Computed values

Formula & Space group & System & Theory & Remark & Result \\
\hline
As3CV4 (20-23) surface & P63/mmc, No. 194 & - & DFT (PBEsol) & - & surface energy σ 1.95 J m⁻² \\
Ti2PoO6 & Pbcn & - & r2SCANh & without LO-TO splitting & highest phonon wavenumber at q = 0 (without LO–TO splitting) 868 1/cm \\
Mg3CdSb8 & C222 & temperature: 600, bands: hse06, carriers: holes, doping: 19 & phonons at Γ and the response to a field (r2SCAN+rVV10) & - & low-frequency dielectric constant used as input to AMSET 18.8; effective POP energy 15 meV \\
AuGa4Pt & P4/mmm, No. 123 & - & DFT (r2SCAN) & - & formation energy -0.43 eV per atom \\
Ag2AsLiS3Te & Pmn21, No. 31 & - & DFT (r2SCAN) & - & mass density 4.48 g/cm³; decomposition energy (negative if stable) 80 meV atom⁻¹; atomisation energy per atom 3.00 eV per atom \\
Be19CrO20 & P42/mmc, No. 131 & - & r2SCAN+U & - & mass density 3.20 g/cm³; decomposition energy (negative if stable) 20 meV atom⁻¹ \\
CaFeO4Sc & P21/m, No. 11 & gap: HSE06, wavelength: 193, thickness: 500 & r2SCAN+U & - & theoretical Kane energy parameter of the lowest vertical band-to-band transition 0.05 eV \\
Ge2InNaSn3 & P21212, No. 18 & - & HSEsol & - & average volume per atom 28.7 Å^3/atom \\